r²SCAN+rVV10 gives an YNiSb(100)/tetragonal BaTiO3(100) stack a work of separation of 1.65 J m-2, a minimum interfacial distance of 1.79 Å and a potential step due to the interface dipole of -0.347 eV.
r²SCAN+rVV10 with HSE06 band edges gives NaInS2(10-14) on a Ba3GeO(010) substrate an E_v(film) - E_v(substrate) of -2.52 eV and an E_c(film) - E_c(substrate) of -0.291 eV.